formula & space group & functional & average volume per atom [Å³/atom] \\
\hline
tetragonal EuAu₂Cl₈ & I422, #97 & r²SCAN+rVV10 & 25.6 \\